Simulation summary

## ZrAuIn (P6<sub>3</sub>mc, No. 186)
PET-OMAD-S (machine-learned potential) results
Hill shear modulus: 42.85 GPa
Hill-averaged Young's modulus: 112.7 GPa
energy relative to the F-43m phase: 21.76 meV/atom
Poisson's ratio (Hill): 0.315
longitudinal acoustic velocity (polycrystalline average): 3.789 km s⁻¹
polycrystalline transverse sound velocity: 1.968 km s⁻¹